Relaxed structures from a DFT study of the reaction O-GaEt2* + H2O → O-GaEt(OH)* + C2H6 (co-reactant's ligand exchange; following O-H* + GaEt3 → O-GaEt2* + C2H6; the grafted Ga is bonded to one O and one OH of the surface) on hydroxylated rutile SnO2(110), with 4.7 terminal OH and 4.7 bridging OH per nm²

They can include metastable forms and reference structures, such as a clean host or a free molecule. Learned potentials proposed many of the starting structures, and made any amorphous part.

A slab (C4GaH35O109Sn48), relaxed in r2SCAN+rVV10 with the first 90 atoms held:
197
Lattice="11.7086 0 0 4.0184 10.9974 0 0 0 32.5" pbc="T T F"
H 0.828 0.143 6.004
H 3.453 1.976 6.006
H 6.062 3.806 6
H 8.692 5.643 6.003
H 11.317 7.475 6.007
H 13.927 9.304 6.001
O 2.922 1.295 6.444
O 5.537 3.125 6.444
O 8.164 4.962 6.444
O 10.786 6.794 6.445
O 13.402 8.622 6.445
O 4.319 10.459 6.444
H 6.565 1.755 6.693
H 9.187 3.588 6.692
H 11.807 5.422 6.694
H 2.718 7.256 6.695
H 5.341 9.089 6.694
H 7.963 10.921 6.693
O 7.095 1.01 7.107
O 9.716 2.843 7.107
O 12.337 4.676 7.109
O 3.249 6.51 7.108
O 5.871 8.343 7.108
O 8.492 10.176 7.108
O 9.669 0.12 8.24
O 12.29 1.953 8.241
O 3.202 3.786 8.242
O 5.824 5.619 8.24
O 8.445 7.452 8.241
O 11.066 9.284 8.242
Sn 2.659 1.777 8.392
Sn 5.279 3.61 8.392
Sn 7.901 5.443 8.391
Sn 10.522 7.275 8.392
Sn 13.143 9.109 8.392
Sn 4.056 10.942 8.392
Sn 8.5 1.793 8.464
Sn 11.122 3.626 8.466
Sn 2.034 5.459 8.466
Sn 4.655 7.292 8.465
Sn 7.277 9.125 8.466
Sn 9.898 10.958 8.466
O 4.719 1.633 8.638
O 7.339 3.466 8.635
O 9.961 5.299 8.638
O 12.582 7.132 8.639
O 3.494 8.965 8.635
O 6.116 10.798 8.637
O 7.262 0.776 9.745
O 9.883 2.609 9.745
O 12.504 4.442 9.746
O 3.417 6.274 9.745
O 6.038 8.107 9.745
O 8.659 9.94 9.746
O 11.658 0.071 10.449
O 2.571 1.904 10.45
O 5.192 3.738 10.449
O 7.813 5.571 10.449
O 10.434 7.403 10.45
O 13.055 9.236 10.45
Sn 1.314 0.911 11.747
O 5.114 1.058 11.712
Sn 3.936 2.744 11.747
O 7.735 2.891 11.712
Sn 6.556 4.577 11.747
O 10.356 4.724 11.713
Sn 9.178 6.41 11.747
O 12.977 6.557 11.713
Sn 11.799 8.243 11.747
O 3.89 8.39 11.713
Sn 14.42 10.076 11.748
O 6.511 10.223 11.714
Sn 7.173 0.905 11.802
Sn 9.794 2.737 11.802
Sn 12.415 4.57 11.802
Sn 3.328 6.403 11.802
Sn 5.949 8.236 11.802
Sn 8.57 10.069 11.803
O 9.226 0.759 11.857
O 11.847 2.592 11.857
O 2.76 4.425 11.858
O 5.381 6.258 11.858
O 8.002 8.091 11.858
O 10.623 9.924 11.857
O 2.657 1.782 13.054
O 5.278 3.615 13.054
O 7.899 5.448 13.054
O 10.52 7.281 13.055
O 13.141 9.114 13.055
O 4.054 10.947 13.054
O 7.122 0.976 13.846
O 9.741 2.81 13.846
O 12.366 4.644 13.845
O 3.283 6.471 13.85
O 8.522 10.134 13.85
O 5.903 8.302 13.851
O 9.642 0.165 15.039
O 12.26 1.997 15.038
O 5.799 5.664 15.048
O 8.415 7.495 15.049
Sn 11.696 0.017 15.102
Sn 2.603 1.849 15.102
Sn 5.229 3.685 15.095
Sn 11.086 3.676 15.148
O 3.174 3.83 15.054
Sn 7.852 5.516 15.1
Sn 10.471 7.351 15.098
Sn 13.098 9.186 15.106
O 11.043 9.329 15.058
Sn 5.844 0.013 15.152
O 4.665 1.699 15.189
Sn 8.467 1.845 15.154
O 7.288 3.531 15.188
O 9.909 5.364 15.186
Sn 13.71 5.514 15.152
O 12.531 7.199 15.192
Sn 4.626 7.346 15.157
O 3.445 9.026 15.184
Sn 7.238 9.174 15.162
O 6.065 10.859 15.179
O 7.21 0.852 16.446
O 12.444 4.524 16.44
O 9.832 2.687 16.453
O 3.367 6.362 16.456
O 5.971 8.195 16.475
O 8.604 10.014 16.451
O 11.619 0.119 17.149
O 5.145 3.817 17.149
O 2.509 1.947 17.154
O 7.766 5.644 17.159
O 10.38 7.469 17.153
O 13.046 9.304 17.168
O 5.068 1.118 18.243
O 7.686 2.955 18.262
O 10.302 4.788 18.281
O 12.93 6.618 18.257
O 6.468 10.277 18.309
Sn 3.903 2.782 18.407
Sn 6.528 4.623 18.427
Sn 9.144 6.457 18.443
Sn 11.771 8.291 18.411
O 3.847 8.434 18.389
Sn 1.263 0.947 18.462
Sn 7.123 0.977 18.503
Sn 9.748 2.803 18.514
Sn 12.363 4.64 18.49
Sn 3.282 6.45 18.508
Sn 5.899 8.321 18.549
Sn 8.533 10.135 18.502
Sn 14.408 10.14 18.477
O 11.823 2.648 18.65
O 2.728 4.443 18.601
O 10.608 9.962 18.628
O 9.186 0.803 18.655
O 5.366 6.303 18.689
O 7.977 8.125 18.668
O 2.711 1.75 19.775
O 5.306 3.579 19.789
O 7.923 5.401 19.81
O 10.555 7.25 19.789
O 13.138 9.08 19.796
O 4.066 10.944 19.779
H 3.237 1.016 20.2
H 5.835 2.823 20.192
H 8.461 4.649 20.208
H 11.083 6.513 20.209
H 13.634 8.368 20.263
O 12.157 5.134 20.45
O 6.843 1.455 20.451
O 9.479 3.285 20.462
O 2.942 6.677 20.488
O 8.352 10.625 20.451
O 5.8 8.721 20.577
H 2.23 6.061 20.741
H 6.292 0.778 20.873
H 8.962 2.598 20.906
H 11.688 4.443 20.936
H 7.85 9.942 20.917
H 5.68 7.87 21.102
H 1 2.305 21.511
H 4.354 6.453 21.477
Ga 4.678 10.14 21.454
H 5.736 5.77 21.623
O 5.237 6.542 21.908
H 13.318 10.717 21.858
H 14.507 8.42 21.999
H 2.764 0.584 22.135
C 1.726 0.475 22.452
C 1.034 1.844 22.499
C 14.901 9.326 22.458
C 13.783 10.328 22.768
H 11.713 1.768 22.856
H 1.558 2.537 23.165
H 10.138 0.186 23.335
H 3.655 8.988 23.393
H 12.987 9.873 23.365
H 1.773 0.056 23.464

A slab (C4GaH35O109Sn48), relaxed in r2SCAN+rVV10 with the first 90 atoms held:
197
Lattice="11.7086 0 0 4.0184 10.9974 0 0 0 32.5" pbc="T T F"
H 0.828 0.143 6.004
H 3.453 1.976 6.006
H 6.062 3.806 6
H 8.692 5.643 6.003
H 11.317 7.475 6.007
H 13.927 9.304 6.001
O 2.922 1.295 6.444
O 5.537 3.125 6.444
O 8.164 4.962 6.444
O 10.786 6.794 6.445
O 13.402 8.622 6.445
O 4.319 10.459 6.444
H 6.565 1.755 6.693
H 9.187 3.588 6.692
H 11.807 5.422 6.694
H 2.718 7.256 6.695
H 5.341 9.089 6.694
H 7.963 10.921 6.693
O 7.095 1.01 7.107
O 9.716 2.843 7.107
O 12.337 4.676 7.109
O 3.249 6.51 7.108
O 5.871 8.343 7.108
O 8.492 10.176 7.108
O 9.669 0.12 8.24
O 12.29 1.953 8.241
O 3.202 3.786 8.242
O 5.824 5.619 8.24
O 8.445 7.452 8.241
O 11.066 9.284 8.242
Sn 2.659 1.777 8.392
Sn 5.279 3.61 8.392
Sn 7.901 5.443 8.391
Sn 10.522 7.275 8.392
Sn 13.143 9.109 8.392
Sn 4.056 10.942 8.392
Sn 8.5 1.793 8.464
Sn 11.122 3.626 8.466
Sn 2.034 5.459 8.466
Sn 4.655 7.292 8.465
Sn 7.277 9.125 8.466
Sn 9.898 10.958 8.466
O 4.719 1.633 8.638
O 7.339 3.466 8.635
O 9.961 5.299 8.638
O 12.582 7.132 8.639
O 3.494 8.965 8.635
O 6.116 10.798 8.637
O 7.262 0.776 9.745
O 9.883 2.609 9.745
O 12.504 4.442 9.746
O 3.417 6.274 9.745
O 6.038 8.107 9.745
O 8.659 9.94 9.746
O 11.658 0.071 10.449
O 2.571 1.904 10.45
O 5.192 3.738 10.449
O 7.813 5.571 10.449
O 10.434 7.403 10.45
O 13.055 9.236 10.45
Sn 1.314 0.911 11.747
O 5.114 1.058 11.712
Sn 3.936 2.744 11.747
O 7.735 2.891 11.712
Sn 6.556 4.577 11.747
O 10.356 4.724 11.713
Sn 9.178 6.41 11.747
O 12.977 6.557 11.713
Sn 11.799 8.243 11.747
O 3.89 8.39 11.713
Sn 14.42 10.076 11.748
O 6.511 10.223 11.714
Sn 7.173 0.905 11.802
Sn 9.794 2.737 11.802
Sn 12.415 4.57 11.802
Sn 3.328 6.403 11.802
Sn 5.949 8.236 11.802
Sn 8.57 10.069 11.803
O 9.226 0.759 11.857
O 11.847 2.592 11.857
O 2.76 4.425 11.858
O 5.381 6.258 11.858
O 8.002 8.091 11.858
O 10.623 9.924 11.857
O 2.657 1.782 13.054
O 5.278 3.615 13.054
O 7.899 5.448 13.054
O 10.52 7.281 13.055
O 13.141 9.114 13.055
O 4.054 10.947 13.054
O 7.123 0.975 13.846
O 9.741 2.809 13.846
O 12.365 4.643 13.845
O 3.282 6.472 13.849
O 8.522 10.135 13.85
O 5.903 8.304 13.85
O 9.643 0.165 15.042
O 12.26 1.996 15.041
O 5.798 5.665 15.045
Sn 11.696 0.016 15.101
Sn 2.604 1.849 15.1
Sn 5.23 3.686 15.098
Sn 11.085 3.676 15.149
O 3.175 3.831 15.056
Sn 7.85 5.516 15.103
Sn 10.47 7.351 15.096
O 8.415 7.495 15.051
Sn 13.097 9.186 15.105
O 11.043 9.329 15.06
Sn 5.844 0.014 15.153
O 4.665 1.7 15.192
Sn 8.467 1.845 15.155
O 7.288 3.531 15.186
O 9.908 5.364 15.189
Sn 13.71 5.514 15.151
O 12.531 7.199 15.193
Sn 4.626 7.346 15.156
O 3.445 9.026 15.184
Sn 7.238 9.174 15.16
O 6.065 10.859 15.18
O 7.211 0.853 16.447
O 12.446 4.523 16.439
O 8.603 10.013 16.45
O 9.832 2.685 16.454
O 3.367 6.364 16.454
O 5.97 8.196 16.474
O 11.621 0.117 17.15
O 2.51 1.946 17.152
O 5.15 3.823 17.152
O 7.759 5.641 17.162
O 10.38 7.469 17.15
O 13.047 9.302 17.166
O 5.067 1.114 18.242
O 7.686 2.957 18.274
O 10.307 4.786 18.278
O 12.93 6.617 18.258
O 6.467 10.275 18.318
Sn 3.905 2.782 18.402
Sn 9.145 6.454 18.436
Sn 11.771 8.29 18.408
O 3.848 8.435 18.395
Sn 1.264 0.948 18.458
Sn 7.122 0.978 18.505
Sn 9.747 2.804 18.516
Sn 6.525 4.626 18.453
Sn 12.365 4.639 18.488
Sn 3.283 6.449 18.505
Sn 5.901 8.318 18.548
Sn 8.534 10.132 18.501
Sn 14.407 10.14 18.475
O 11.824 2.646 18.649
O 2.729 4.444 18.6
O 10.609 9.961 18.627
O 9.188 0.802 18.654
O 5.361 6.307 18.696
O 7.977 8.126 18.666
O 2.709 1.75 19.773
O 5.294 3.567 19.782
O 7.939 5.409 19.802
O 10.555 7.251 19.785
O 13.141 9.074 19.796
O 4.065 10.945 19.78
H 3.236 1.018 20.196
H 5.82 2.827 20.206
H 8.465 4.665 20.219
H 11.081 6.514 20.206
H 13.637 8.352 20.246
O 12.159 5.128 20.45
O 6.849 1.437 20.456
O 9.495 3.276 20.468
O 2.924 6.683 20.487
O 8.356 10.617 20.452
O 5.795 8.718 20.582
H 2.216 6.059 20.729
H 6.295 0.758 20.87
H 8.963 2.595 20.906
H 11.68 4.437 20.928
H 7.858 9.93 20.914
H 5.662 7.88 21.115
Ga 4.681 10.148 21.444
H 0.936 2.277 21.508
H 4.301 6.475 21.487
H 13.343 10.747 21.816
O 5.182 6.542 21.932
H 14.509 8.436 22.008
H 2.769 0.587 22.108
C 1.739 0.475 22.445
C 1.042 1.841 22.503
C 14.899 9.347 22.46
C 13.775 10.354 22.739
H 11.749 1.768 22.932
H 4.988 6.697 22.86
H 1.606 2.556 23.112
H 10.118 0.208 23.32
H 12.958 9.902 23.309
H 3.637 9.032 23.412
H 1.806 0.056 23.456

A slab (C4GaH35O109Sn48), relaxed in r2SCAN+rVV10 with the first 90 atoms held:
197
Lattice="11.7086 0 0 4.0184 10.9974 0 0 0 32.5" pbc="T T F"
H 0.828 0.143 6.004
H 3.453 1.976 6.006
H 6.062 3.806 6
H 8.692 5.643 6.003
H 11.317 7.475 6.007
H 13.927 9.304 6.001
O 2.922 1.295 6.444
O 5.537 3.125 6.444
O 8.164 4.962 6.444
O 10.786 6.794 6.445
O 13.402 8.622 6.445
O 4.319 10.459 6.444
H 6.565 1.755 6.693
H 9.187 3.588 6.692
H 11.807 5.422 6.694
H 2.718 7.256 6.695
H 5.341 9.089 6.694
H 7.963 10.921 6.693
O 7.095 1.01 7.107
O 9.716 2.843 7.107
O 12.337 4.676 7.109
O 3.249 6.51 7.108
O 5.871 8.343 7.108
O 8.492 10.176 7.108
O 9.669 0.12 8.24
O 12.29 1.953 8.241
O 3.202 3.786 8.242
O 5.824 5.619 8.24
O 8.445 7.452 8.241
O 11.066 9.284 8.242
Sn 2.659 1.777 8.392
Sn 5.279 3.61 8.392
Sn 7.901 5.443 8.391
Sn 10.522 7.275 8.392
Sn 13.143 9.109 8.392
Sn 4.056 10.942 8.392
Sn 8.5 1.793 8.464
Sn 11.122 3.626 8.466
Sn 2.034 5.459 8.466
Sn 4.655 7.292 8.465
Sn 7.277 9.125 8.466
Sn 9.898 10.958 8.466
O 4.719 1.633 8.638
O 7.339 3.466 8.635
O 9.961 5.299 8.638
O 12.582 7.132 8.639
O 3.494 8.965 8.635
O 6.116 10.798 8.637
O 7.262 0.776 9.745
O 9.883 2.609 9.745
O 12.504 4.442 9.746
O 3.417 6.274 9.745
O 6.038 8.107 9.745
O 8.659 9.94 9.746
O 11.658 0.071 10.449
O 2.571 1.904 10.45
O 5.192 3.738 10.449
O 7.813 5.571 10.449
O 10.434 7.403 10.45
O 13.055 9.236 10.45
Sn 1.314 0.911 11.747
O 5.114 1.058 11.712
Sn 3.936 2.744 11.747
O 7.735 2.891 11.712
Sn 6.556 4.577 11.747
O 10.356 4.724 11.713
Sn 9.178 6.41 11.747
O 12.977 6.557 11.713
Sn 11.799 8.243 11.747
O 3.89 8.39 11.713
Sn 14.42 10.076 11.748
O 6.511 10.223 11.714
Sn 7.173 0.905 11.802
Sn 9.794 2.737 11.802
Sn 12.415 4.57 11.802
Sn 3.328 6.403 11.802
Sn 5.949 8.236 11.802
Sn 8.57 10.069 11.803
O 9.226 0.759 11.857
O 11.847 2.592 11.857
O 2.76 4.425 11.858
O 5.381 6.258 11.858
O 8.002 8.091 11.858
O 10.623 9.924 11.857
O 2.657 1.782 13.054
O 5.278 3.615 13.054
O 7.899 5.448 13.054
O 10.52 7.281 13.055
O 13.141 9.114 13.055
O 4.054 10.947 13.054
O 7.123 0.975 13.846
O 9.742 2.809 13.846
O 12.365 4.643 13.845
O 3.281 6.472 13.848
O 5.902 8.303 13.849
O 8.523 10.135 13.849
O 9.643 0.166 15.041
O 12.261 1.997 15.04
O 5.798 5.665 15.044
O 8.415 7.494 15.048
Sn 11.696 0.017 15.102
Sn 2.604 1.849 15.102
Sn 5.23 3.686 15.099
O 3.175 3.83 15.056
Sn 7.85 5.515 15.103
Sn 10.47 7.35 15.096
Sn 13.097 9.186 15.104
O 11.042 9.329 15.058
Sn 5.844 0.014 15.154
O 4.665 1.699 15.192
Sn 8.467 1.845 15.155
O 7.288 3.531 15.185
Sn 11.086 3.677 15.15
O 9.908 5.364 15.188
Sn 13.709 5.513 15.151
O 12.53 7.199 15.192
Sn 4.625 7.346 15.155
O 3.446 9.027 15.183
Sn 7.239 9.174 15.157
O 6.065 10.859 15.181
O 7.21 0.854 16.447
O 12.447 4.522 16.442
O 8.602 10.012 16.449
O 9.831 2.686 16.454
O 3.365 6.363 16.453
O 5.972 8.197 16.469
O 10.38 7.469 17.15
O 11.621 0.121 17.152
O 2.508 1.946 17.156
O 5.15 3.82 17.152
O 7.759 5.64 17.161
O 13.045 9.303 17.164
O 5.066 1.112 18.242
O 7.686 2.957 18.273
O 10.31 4.785 18.279
O 12.932 6.616 18.262
O 6.468 10.274 18.324
Sn 3.904 2.781 18.404
Sn 9.145 6.453 18.435
Sn 11.772 8.29 18.406
O 3.848 8.438 18.373
Sn 1.264 0.946 18.465
Sn 7.122 0.979 18.505
Sn 9.747 2.804 18.516
Sn 6.524 4.626 18.455
Sn 12.367 4.637 18.493
Sn 3.283 6.454 18.505
Sn 5.899 8.317 18.538
Sn 8.536 10.13 18.501
Sn 14.407 10.14 18.473
O 2.732 4.448 18.611
O 10.611 9.961 18.626
O 9.187 0.802 18.655
O 11.824 2.645 18.656
O 5.359 6.306 18.678
O 7.975 8.124 18.668
O 2.706 1.752 19.781
O 5.294 3.564 19.781
O 7.941 5.407 19.799
O 10.555 7.251 19.784
O 13.149 9.06 19.79
O 4.069 10.934 19.784
H 3.233 1.021 20.203
H 5.822 2.822 20.203
H 8.467 4.662 20.216
H 11.083 6.515 20.204
H 13.66 8.333 20.223
O 6.842 1.438 20.455
O 9.491 3.277 20.468
O 12.161 5.132 20.454
O 2.958 6.725 20.494
O 8.366 10.615 20.452
O 5.761 8.682 20.577
H 2.248 6.11 20.753
H 6.281 0.76 20.863
H 8.954 2.597 20.9
H 11.676 4.444 20.93
H 7.872 9.93 20.922
H 5.694 7.819 21.077
H 4.442 6.329 21.384
Ga 4.664 10.112 21.446
H 0.98 2.236 21.642
O 5.366 6.34 21.725
H 13.924 9.304 21.969
H 2.794 0.524 22.108
C 1.776 0.379 22.465
C 14.828 9.521 22.533
C 1.058 1.727 22.605
H 5.289 6.319 22.683
H 11.75 1.609 22.991
H 3.383 7.433 23.061
H 14.605 10.45 23.075
H 1.585 2.401 23.287
C 3.392 8.409 23.547
H 5.893 10.912 23.454
H 4.357 8.527 24.05
H 14.337 8.381 24.33

A slab (C4GaH35O109Sn48), relaxed in r2SCAN+rVV10 with the first 90 atoms held:
197
Lattice="11.7086 0 0 4.0184 10.9974 0 0 0 32.5" pbc="T T F"
H 0.828 0.143 6.003
H 3.453 1.976 6.006
H 6.062 3.806 6
H 8.692 5.643 6.003
H 11.317 7.475 6.007
H 13.927 9.304 6.001
O 2.922 1.295 6.444
O 5.537 3.125 6.444
O 8.164 4.962 6.444
O 10.786 6.794 6.445
O 13.402 8.622 6.445
O 4.319 10.459 6.444
H 6.565 1.755 6.693
H 9.187 3.588 6.692
H 11.807 5.422 6.694
H 2.718 7.256 6.695
H 5.341 9.089 6.694
H 7.963 10.921 6.693
O 7.095 1.01 7.107
O 9.716 2.843 7.107
O 12.337 4.676 7.109
O 3.249 6.51 7.108
O 5.871 8.343 7.108
O 8.492 10.176 7.108
O 9.669 0.12 8.24
O 12.29 1.953 8.241
O 3.202 3.786 8.242
O 5.824 5.618 8.24
O 8.445 7.452 8.241
O 11.066 9.284 8.242
Sn 2.659 1.777 8.392
Sn 5.279 3.61 8.392
Sn 7.901 5.443 8.391
Sn 10.522 7.275 8.392
Sn 13.143 9.109 8.392
Sn 4.056 10.942 8.392
Sn 8.5 1.793 8.464
Sn 11.122 3.626 8.466
Sn 2.034 5.459 8.466
Sn 4.655 7.292 8.465
Sn 7.277 9.125 8.466
Sn 9.898 10.958 8.466
O 4.719 1.633 8.638
O 7.339 3.466 8.635
O 9.961 5.299 8.638
O 12.582 7.132 8.638
O 3.494 8.965 8.635
O 6.116 10.798 8.637
O 7.262 0.776 9.745
O 9.883 2.609 9.745
O 12.504 4.442 9.746
O 3.417 6.274 9.746
O 6.038 8.107 9.745
O 8.659 9.94 9.746
O 11.658 0.071 10.449
O 5.192 3.738 10.449
O 7.813 5.57 10.449
O 2.571 1.904 10.45
O 10.434 7.403 10.45
O 13.056 9.236 10.45
Sn 1.314 0.911 11.747
O 5.114 1.058 11.712
Sn 3.936 2.744 11.747
O 7.735 2.891 11.712
Sn 6.556 4.577 11.747
O 10.356 4.724 11.713
Sn 9.178 6.41 11.747
O 12.977 6.557 11.713
Sn 11.799 8.243 11.747
O 3.89 8.39 11.713
Sn 14.42 10.076 11.748
O 6.511 10.223 11.714
Sn 7.173 0.904 11.802
Sn 9.794 2.737 11.802
Sn 12.415 4.57 11.802
Sn 3.328 6.403 11.802
Sn 5.949 8.236 11.802
Sn 8.57 10.069 11.802
O 9.226 0.759 11.857
O 11.847 2.592 11.857
O 2.76 4.425 11.858
O 5.381 6.258 11.858
O 8.002 8.091 11.858
O 10.623 9.924 11.857
O 2.657 1.782 13.054
O 5.278 3.615 13.054
O 7.899 5.448 13.054
O 10.52 7.28 13.054
O 13.141 9.114 13.054
O 4.054 10.947 13.054
O 7.122 0.976 13.846
O 9.741 2.81 13.846
O 12.367 4.643 13.845
O 3.283 6.471 13.85
O 8.522 10.134 13.849
O 5.903 8.302 13.851
O 9.643 0.165 15.038
O 12.261 1.997 15.037
O 5.799 5.664 15.049
O 8.415 7.495 15.048
Sn 11.696 0.017 15.102
Sn 2.604 1.849 15.102
Sn 5.229 3.685 15.095
Sn 11.086 3.676 15.148
O 3.175 3.83 15.054
Sn 7.852 5.516 15.1
Sn 10.471 7.351 15.097
Sn 13.098 9.186 15.106
O 11.043 9.329 15.058
Sn 5.844 0.013 15.152
O 4.665 1.699 15.189
Sn 8.467 1.845 15.154
O 7.288 3.531 15.188
O 9.909 5.364 15.186
Sn 13.71 5.514 15.152
O 12.531 7.199 15.192
Sn 4.626 7.346 15.158
O 3.446 9.027 15.183
Sn 7.238 9.174 15.161
O 6.065 10.859 15.179
O 7.211 0.852 16.445
O 12.444 4.524 16.44
O 9.832 2.687 16.453
O 3.367 6.362 16.455
O 5.971 8.196 16.475
O 8.604 10.013 16.45
O 11.62 0.12 17.15
O 5.145 3.817 17.149
O 2.509 1.946 17.154
O 7.766 5.644 17.159
O 10.38 7.469 17.152
O 13.047 9.304 17.167
O 5.068 1.118 18.243
O 7.686 2.955 18.262
O 10.303 4.788 18.283
O 12.93 6.617 18.257
O 6.468 10.277 18.312
Sn 3.903 2.782 18.407
Sn 6.528 4.623 18.427
Sn 9.144 6.457 18.443
Sn 11.772 8.291 18.409
O 3.848 8.434 18.387
Sn 1.263 0.947 18.463
Sn 7.123 0.977 18.502
Sn 9.747 2.803 18.514
Sn 12.364 4.64 18.491
Sn 3.282 6.45 18.507
Sn 8.533 10.134 18.502
Sn 14.409 10.14 18.478
O 2.729 4.443 18.601
Sn 5.899 8.321 18.551
O 10.609 9.962 18.627
O 9.187 0.803 18.656
O 11.823 2.648 18.651
O 5.365 6.303 18.69
O 7.977 8.125 18.669
O 2.71 1.752 19.776
O 5.306 3.579 19.789
O 7.923 5.4 19.809
O 10.555 7.251 19.788
O 13.139 9.078 19.794
O 4.067 10.943 19.78
H 3.235 1.02 20.202
H 5.835 2.823 20.192
H 8.461 4.647 20.207
H 11.082 6.515 20.21
H 13.634 8.368 20.262
O 6.844 1.454 20.45
O 9.476 3.284 20.462
O 12.161 5.135 20.45
O 2.941 6.679 20.487
O 8.357 10.625 20.45
O 5.795 8.716 20.578
H 2.229 6.064 20.74
H 6.293 0.777 20.871
H 8.956 2.597 20.903
H 11.696 4.442 20.939
H 7.86 9.941 20.92
H 5.676 7.864 21.101
H 0.923 2.268 21.52
H 4.349 6.453 21.476
Ga 4.677 10.137 21.458
H 5.73 5.766 21.622
H 13.335 10.751 21.813
O 5.233 6.538 21.908
H 14.495 8.431 21.999
H 2.771 0.579 22.105
C 1.742 0.466 22.446
C 1.046 1.832 22.513
C 14.886 9.341 22.454
C 13.767 10.352 22.734
H 11.76 1.757 22.958
H 1.617 2.546 23.113
H 10.113 0.203 23.318
H 12.949 9.901 23.303
H 3.623 9.011 23.399
H 1.815 0.044 23.455

A slab (C4GaH33O108Sn48), relaxed in r2SCAN+rVV10 with the first 90 atoms held:
194
Lattice="11.7086 0 0 4.0184 10.9974 0 0 0 32.5" pbc="T T F"
H 0.828 0.143 6.003
H 3.453 1.976 6.006
H 6.062 3.806 6
H 8.692 5.643 6.003
H 11.317 7.475 6.007
H 13.927 9.304 6.001
O 2.922 1.295 6.444
O 5.537 3.125 6.444
O 8.164 4.962 6.444
O 10.786 6.794 6.445
O 13.402 8.622 6.445
O 4.319 10.459 6.444
H 6.565 1.755 6.693
H 9.187 3.588 6.692
H 11.807 5.422 6.694
H 2.718 7.256 6.695
H 5.341 9.089 6.694
H 7.963 10.921 6.693
O 7.095 1.01 7.107
O 9.716 2.843 7.107
O 12.337 4.676 7.109
O 3.249 6.51 7.108
O 5.871 8.343 7.108
O 8.492 10.176 7.108
O 9.669 0.12 8.24
O 12.29 1.953 8.241
O 3.202 3.786 8.242
O 5.824 5.618 8.24
O 8.445 7.452 8.241
O 11.066 9.284 8.242
Sn 2.659 1.777 8.392
Sn 5.279 3.61 8.392
Sn 7.901 5.443 8.391
Sn 10.522 7.275 8.392
Sn 13.143 9.109 8.392
Sn 4.056 10.942 8.392
Sn 8.5 1.793 8.464
Sn 11.122 3.626 8.466
Sn 2.034 5.459 8.466
Sn 4.655 7.292 8.465
Sn 7.277 9.125 8.466
Sn 9.898 10.958 8.466
O 4.719 1.633 8.638
O 7.339 3.466 8.635
O 9.961 5.299 8.638
O 12.582 7.132 8.638
O 3.494 8.965 8.635
O 6.116 10.798 8.637
O 7.262 0.776 9.745
O 9.883 2.609 9.745
O 12.504 4.442 9.746
O 3.417 6.274 9.746
O 6.038 8.107 9.745
O 8.659 9.94 9.746
O 11.658 0.071 10.449
O 5.192 3.738 10.449
O 7.813 5.57 10.449
O 2.571 1.904 10.45
O 10.434 7.403 10.45
O 13.056 9.236 10.45
Sn 1.314 0.911 11.747
O 5.114 1.058 11.712
Sn 3.936 2.744 11.747
O 7.735 2.891 11.712
Sn 6.556 4.577 11.747
O 10.356 4.724 11.713
Sn 9.178 6.41 11.747
O 12.977 6.557 11.713
Sn 11.799 8.243 11.747
O 3.89 8.39 11.713
Sn 14.42 10.076 11.748
O 6.511 10.223 11.714
Sn 7.173 0.904 11.802
Sn 9.794 2.737 11.802
Sn 12.415 4.57 11.802
Sn 3.328 6.403 11.802
Sn 5.949 8.236 11.802
Sn 8.57 10.069 11.802
O 9.226 0.759 11.857
O 11.847 2.592 11.857
O 2.76 4.425 11.858
O 5.381 6.258 11.858
O 8.002 8.091 11.858
O 10.623 9.924 11.857
O 2.657 1.782 13.054
O 5.278 3.615 13.054
O 7.899 5.448 13.054
O 10.52 7.28 13.054
O 13.141 9.114 13.054
O 4.054 10.947 13.054
O 7.124 0.971 13.846
O 9.748 2.807 13.846
O 12.372 4.641 13.849
O 5.899 8.296 13.849
O 8.527 10.133 13.847
O 3.283 6.468 13.853
O 12.263 1.999 15.044
O 8.417 7.495 15.047
Sn 11.699 0.018 15.098
O 9.643 0.162 15.051
Sn 2.605 1.846 15.104
Sn 8.47 1.845 15.149
Sn 5.23 3.683 15.096
O 3.174 3.825 15.063
Sn 7.853 5.515 15.099
O 5.799 5.664 15.057
Sn 10.471 7.347 15.095
Sn 7.238 9.173 15.145
Sn 13.1 9.18 15.103
O 11.042 9.327 15.067
Sn 5.843 0.01 15.154
O 4.666 1.695 15.187
O 7.289 3.529 15.182
Sn 11.091 3.68 15.155
O 9.91 5.363 15.176
Sn 13.713 5.512 15.162
O 12.529 7.197 15.195
Sn 4.621 7.343 15.169
O 3.448 9.028 15.178
O 6.066 10.859 15.173
O 7.208 0.856 16.442
O 9.831 2.689 16.45
O 12.439 4.54 16.457
O 3.356 6.363 16.467
O 5.976 8.217 16.463
O 8.587 10.019 16.452
O 11.638 0.122 17.146
O 5.151 3.798 17.147
O 2.515 1.923 17.164
O 7.785 5.633 17.153
O 10.38 7.455 17.151
O 13.054 9.277 17.163
O 5.06 1.113 18.259
O 7.687 2.952 18.271
O 10.306 4.787 18.279
O 12.952 6.631 18.343
O 3.837 8.44 18.335
Sn 3.9 2.783 18.408
Sn 6.532 4.622 18.424
Sn 9.143 6.452 18.448
Sn 11.765 8.283 18.4
Sn 14.415 10.141 18.448
O 6.463 10.265 18.401
Sn 1.259 0.95 18.479
Sn 7.122 0.976 18.492
Sn 9.749 2.807 18.51
Sn 12.367 4.645 18.519
Sn 3.299 6.45 18.54
Sn 5.892 8.305 18.528
Sn 8.533 10.129 18.505
O 9.193 0.808 18.638
O 2.722 4.438 18.603
O 5.397 6.303 18.581
O 10.601 9.955 18.601
O 11.823 2.645 18.653
O 7.969 8.125 18.692
O 2.7 1.761 19.795
O 5.305 3.573 19.777
O 7.928 5.401 19.801
O 10.557 7.253 19.793
O 13.105 9.131 19.759
O 4.049 10.94 19.783
H 3.218 1.04 20.232
H 5.83 2.84 20.2
H 8.458 4.655 20.212
H 11.091 6.512 20.208
O 6.871 1.375 20.457
O 9.486 3.274 20.465
O 12.101 5.102 20.47
O 3.393 6.615 20.517
H 12.779 9.612 20.53
O 8.436 10.613 20.468
O 5.562 8.505 20.585
H 6.231 0.739 20.815
H 4.992 7.741 20.816
H 8.948 2.597 20.899
H 11.556 4.423 20.893
H 2.747 6.045 20.952
H 8.073 9.893 20.997
Ga 4.62 10.068 21.438
H 9.421 0.033 21.663
H 0.956 2.154 21.698
H 14.34 8.506 21.768
H 2.79 0.399 22.053
C 14.722 9.356 22.332
C 1.784 0.276 22.452
C 1.113 1.642 22.65
C 13.64 10.423 22.556
H 12.688 9.989 22.883
H 11.845 1.546 23.131
H 9.915 0.143 23.325
H 1.719 2.302 23.277
H 3.336 8.958 23.3
H 5.931 10.781 23.423
